Calculations on Ag₄SnSe₄ (No. 63) with r2SCAN+rVV10 yield an electronic density of states at the Fermi level N(EF) of 0.010 per eV per atom.